Calculated properties

r2SCAN run on tetragonal In4 S1 Se5 [I-4m2] finished: ρ_calc = 5.48 g/cm³, formation energy ΔEcp relative to the most competing phases = 11 meV/atom, cohesion energy = 3.21 eV per atom
r2SCAN+rVV10 run on Ba11Sb4Te5 [Cc] finished: ΔHf = -1.68 eV per atom
r2SCAN run on orthorhombic Ni5 Pd1 [Cmmm] finished: ΔHf = 0.03 eV per atom
r2SCAN, of the electrons alone, at long wavelengths run on tetragonal La2 O2 Te1 [I4/mmm] finished: refractive index n = 2.486, birefringence = 0.188
HSE06 run on tetragonal Cd1 Te4 Zn3 [I-42m] finished: calculated E_gap = 2.06 eV
r2SCAN run on Ti3Au2C2 [P63mc], (0001) surface finished: r2SCAN E_ads(H2O, molecular) = -0.25 eV
r2SCAN run on CoScCrO4 [P4122] finished: shear modulus = 73 GPa, tensile modulus = 194 GPa
r2SCAN+rVV10 run on rhombohedral As4 Ca7 Cd4 Te5 [R-3m], neutral tellurium-site vacancy finished: total magnetic moment difference (cell with one vacancy minus perfect cell) = 0.00 μB